DFT results

crystal, system, theory, remark, a_iso(⁷³Ge) [MHz], anisotropic ⁷³Ge hyperfine coupling constant b (A∥ = a + 2b) [MHz]
alpha-Ge, "Zn interstitial (Zn(i)), at the measured lattice, charge +1, spin 1/2, about Td symmetry, nucleus: Ge with 4 Ge at 2.45 Å, 7.36 Å from the atom with the most spin, mean of 4 alike", DD-PBE0 on HSE06 geometries, probably depends on the cell's size; the isotropic part lacks core polarization, -1.97, -0.03